With PBEsol on HSE06 geometries, we obtain for a Te atom occupying an O lattice site in baddeleyite (zirconia) (charge -1, spin 1/2, on the O site with 3 Zr at a mean 2.09 Å, about C1 symmetry, nucleus: Zr with 7 O at 2.04 to 2.39 Å and 1 Te at 3.41 Å, 4.12 Å from the atom with the most spin) (remark: hardly checked against measurements for such a metal; much of the isotropic part may be the PAW potential's error; the isotropic part is numerically unsure by about 3 MHz; the orbital term is left out, and may be large; the isotropic part lacks core polarization) an a_iso(⁹¹Zr) of 2.75 MHz.